Simulation summary

Task: estimate the DFT-r2SCAN result for LiRu3 (P-3m1).
Answer: magnetization M 0.00 μB/atom

Q: What does r2SCAN+rVV10 give for B5As3S3 (Pna21)?
A: The magnetization M is 0.00 μB/atom.

Task: estimate the DFT-r2SCAN result for Zr2MnGe2 (P4/mbm) (remark: the magnetic order is undecided).
Answer: magnetization M 0.56 μB/atom

Task: estimate the r2SCAN+rVV10 result for Na3Bi2SbSe6 (C2/m).
Answer: magnetization M 0.00 μB/atom

Task: estimate the DFT-r2SCAN result for Cu3Be8Al (R3m).
Answer: magnetization M 0.00 μB/atom

Task: estimate the DFT-r2SCAN result for Mn2FeRu5 (Amm2).
Answer: magnetization M 0.13 μB/atom

Q: What does DFT-r2SCAN give for Ba3SnS5 (P4/ncc)?
A: The magnetization M is 0.00 μB/atom.

Q: What does r2SCAN+rVV10 give for Na3Ti8B18 (R-3m)?
A: The magnetization M is 0.00 μB/atom.